Simulation summary

According to optB88-vdW, LuSnAlC2 in P-4m2, #115 (remark: doubtful: it includes the strain energy of another functional's geometry) has a formation energy per atom of 0.9 eV/atom. According to r²SCAN, ordered W0.25Mo0.75SeTe in P3m1, #156 (remark: doubtful: it includes the strain energy of another functional's geometry) has a formation energy per atom of -0.4 eV/atom. At the GGA-PBE level, CoNi2WO6 in R3, #146 shows a formation energy per atom of -1.2 eV/atom. According to r²SCAN+D4, InS in P-6m2, #187 (remark: doubtful: it includes the strain energy of another functional's geometry) has a formation energy per atom of -0.7 eV/atom. When InS (Pnnm) is measured, the formation enthalpy is -33 kcal/mol (298 K). At the GGA-PBEsol level, FeCoB2 in Pmn21 (remark: doubtful: it includes the strain energy of another functional's geometry) shows a formation energy per atom of -0.5 eV/atom. According to rVV10, SnMoS2Se2 in Cm, #8 has a formation energy per atom of -0.4 eV/atom. At the rev-vdW-DF2 level, NbW2ReS8 in Pmm2, #25 shows a formation energy per atom of -1.0 eV/atom. At the GGA-PBE level, AuVC2O6 in R-3, #148 (remark: doubtful: it includes the strain energy of another functional's geometry) shows a formation energy per atom of -1.2 eV/atom. At the MACE-MPA-0 (machine-learned potential) level, BaPbZrSnO6 in Pmmm, #47 shows a formation energy per atom of -2.4 eV/atom. According to rVV10, Ge2VSbSe5 in P3m1, #156 has a formation energy per atom of -0.3 eV/atom. At the GGA-PBE level, ordered Cs0.5Li0.5TaO3 in Fm-3m, #225 (remark: doubtful: it includes the strain energy of another functional's geometry) shows a formation energy per atom of -2.5 eV/atom. According to r²SCAN, HfWGe2Si2 in C2, #5 has a formation energy per atom of -0.2 eV/atom.